Simulation summary

r²SCAN run on Au2Ga2S3Se (C2) finished: hole conductivity effective mass (directional harmonic mean) = 0.844 mₑ
r²SCAN run on hexagonal SrCu₂Si (P6₃/mmc), on the lattice of CaCu2Si finished: intrinsic resistivity at 300 K = 12.3 μΩ-cm